Calculated properties

- Ta2Sb4O11 (space group P-1, #2): r²SCAN bulk modulus B 57 GPa
- pyrochlore Ho2Sn2O7(110) slab: r²SCAN (remark: 4f levels left out) E_vac − E_VBM 4.38 eV